Simulation summary

r²SCAN+rVV10 run on (2×1)-reconstructed Si(100) surface with each dimer atom capped by one Cl, surface Si atom (bonded to 3 Si, and to C of the adsorbate; 1.9 Å below the adsorbate-free surface's top heavy atom) beside reacted Hf(MeCp)2Me(OMe) (split into C13H17ClHfO (with Cl from the slab, with no bond to the surface) and CH3 (on Si)), coverage 0.42 × 10¹⁴ cm⁻² (remark: other products may be lower) finished: shortest bond length Si-Si = 2.36 Å, longest bond length Si-Si = 2.41 Å, bond length Si-C (to the adsorbate) = 1.87 Å